Crystal  Space group  System  Theory  Remark  Surface energy [J m⁻²]
Zr2BeSi2As2  P-4m2  (001) surface  PBEsol  -  1.4
ordered AgGeSbSe2.5S0.5(10-1) surface  P21, no. 4  -  r2SCAN  perhaps lowered by a distortion  0.2